Computed values

1. wurtzite AlN in P63mc, C on Al's site, charge -2, spin 1/2, about Cs symmetry, nucleus: Al with 4 N at 1.88 to 1.95 Å, 3.15 Å from the atom with the most spin, mean of 2 alike: DD-PBE0 on HSE06 geometries (remark: this charge is never the stable one) quadrupole coupling constant CQ(²⁷Al) -3.67 MHz, N↑ − N↓ in the atom's Voronoi cell 0.013 electrons
2. amorphous SiO_x (x = 1.75) in a supercell of composition Si40O70, reaction Si-O + NH3 → Si-NH2 + H-O of one molecule with one Si-O bond, at one 1.63 Å bond picked for a low product, with the attacked Si bonded to 4 O, and the leaving O to 2 Si at an angle of 139° to the bond, before the molecule comes: r2SCAN+rVV10 (remark: the glass is a bond-switching model) attacked-Si Bader charge 3.26 e, Bader charge on the leaving O atom -1.63 e
3. α-cristobalite SiO2(101) surface with 4.9 single silanol groups per nm², surface O atom (bonded to Si, and to Hf of the adsorbate; 0.2 Å above the adsorbate-free surface's top heavy atom) beside reacted Hf(NEt2)4 (turned into C16H41HfN4 (with H from the slab, on O)), adsorbed at an areal density of 0.61/nm²: r2SCAN+rVV10 (remark: other products may be lower) r(O-Si) 1.58 angstrom, interatomic distance of the O-Hf bond (substrate to adsorbate) 2.12 angstrom
4. decomposition of surface-bound BHCl2 to surface-bound BCl2 and hydrogen adatom on Rh(111): optB88-vdW//rev-vdW-DF2 (remark: the same calculation in rev-vdW-DF2 missed its lab check) activation barrier relative to the adsorbed reactant 0.06 eV, ETS − E(gas-phase reactant) -1.56 eV
5. amorphous Ta2O5 with 4.7 OH per nm², reaction O-H* + Ru(tmm)(CO)3 → O-Ru(CO)3(tmm·H)* (Ru(tmm)(CO)3 = tricarbonyl(trimethylenemethane)ruthenium), 1.27 nm² cell: HSE06-D3(BJ)//r2SCAN+rVV10 (remark: not checked against measurements; one patch of a glass that a learned potential made; the slab has a lower form) reaction energy from the separated reactants to the adsorbed products -0.97 eV
6. SiCl4 adsorbed on hydroxylated monoclinic HfO2(-111), with 2.3 terminal OH, 2.3 bridging OH and 2.3 H2O per nm², coverage 0.76 per nm², reacted: split into SiCl3 (on Hf and O) and Cl (unbound), 1 Si-Cl bond opened: r2SCAN+rVV10 (remark: not checked against measurements; other products may be lower) adsorption energy of the reacted state relative to the gas-phase molecule (negative if exothermic) -2.53 eV
7. clean Mo(110) surface, S atom (bonded to H and C, and to 2 Mo of the surface) of intact adsorbed MeSH, adsorbed at an areal density of 0.89/nm²: PBEsol ΔSCF on r2SCAN+rVV10 geometries (remark: not checked against measurements; at best metastable, as a reacted form is lower) core-level S 2p3/2 binding-energy shift (relative to S bonded to H and C in gaseous MeSH, after adding the adsorbate-free surface's work function) -0.66 eV
8. intermetallic TiAl3 in I4/mmm, H trapped at a vacancy of Al, symmetry-distinct Al site of lowest energy, 2 H–Ti and 2 H–Al contacts: DFT-r2SCAN lowest of the three local vibrational mode energies of H (host atoms fixed) 49 meV, H LVM energy (middle of 3 modes, fixed host) 94 meV, highest H vibrational frequency ħω in the rigid-lattice approximation 133 meV
9. gas-phase negative ion formation via e⁻ + LaHCl2 → LaHCl + Cl⁻: CCSD(T)//ωB97X-D3(BJ) (remark: not checked against measurements) thermodynamic threshold (T = 0 K) 1.77 eV
10. FeI2⁻ formation by electron attachment to gas-phase FeI3 with loss of a neutral iodine atom: PBE0-D3(BJ)//ωB97X-D3(BJ) (remark: not checked against measurements) thermodynamic threshold (T = 0 K) -0.88 eV
11. N–O bond in gas-phase NO: PBE0-D3(BJ)//ωB97X-D3(BJ) (remark: not checked against measurements) BDE at 0 K 6.51 eV
12. pristine (010) facet of Pnma NiSi (smallest lattice constant b), surface Si atom (bonded to 4 Ni and Si, and to O of the adsorbate; level with the adsorbate-free surface's top heavy atom) beside intact adsorbed EtCOOH, adsorbed at an areal density of 0.89/nm²: RPBE ΔSCF on r2SCAN+rVV10 geometries (remark: its lab check passed, but had no case like this; the thin slab distorts; the surface is metastable, as it has a lower form; at best metastable, as a reacted form is lower; a bond of the surface opens) BE(Si 2p3/2) relative to the Fermi edge with single-line experimental calibration 99.79 eV, XPS chemical shift of Si 2p3/2 from the substrate component 0.11 eV